r²SCAN predicts that Ca3Zn2Ge4 (C2/m) has a calculated band gap of 0.0 eV.

r²SCAN gives a substitutional Nb impurity at the La site in delafossite CuLaO<sub>2</sub> (on 1 of 8 sublattice sites) a lattice constant a of 3.796 Å, a lattice constant c of 16.68 Å, a mean distance from the doped site to its 6 nearest neighbours of 2.123 Å and a change in volume per atom of -4.108 %.

GGA-PBEsol predicts that a substitutional N impurity at the O site (site 3 of 4) in Ti<sub>6</sub>O<sub>7</sub> (No. 12) (on 1 of 14 sublattice sites) has a density of states within about 0.4 eV of the Fermi level of 0.391 states/eV per atom.

MACE-MPA-0 (machine-learned potential) predicts that neutral interstitial H in TaTi<sub>4</sub>C<sub>4</sub> (No. 87) (36-atom supercell, elemental reference states) has a defect formation energy of -0.7 eV.

r²SCAN gives TaNb3As2P2 (Cm) an energy of formation of -0.9 eV per atom.

r2SCAN+SOC gives an ordered RhAs<sub>0.5</sub>Sb<sub>0.5</sub>(001) slab (No. 14) (11.5 Å thick film) (remark: doubtful: it includes the strain energy of another functional's geometry) a surface energy of 1.5 J/m².

sX-LDA predicts that a (100) thin film of TaAsO<sub>5</sub> (~10 Å thick, indexed on the ordered crystal's axes, outermost O replaced by S) has an electron affinity of 5.0 eV.

r²SCAN predicts that an α-Bi<sub>2</sub>Rh(010) slab (3.4 Å thick film) has a surface energy of 0.8 J/m².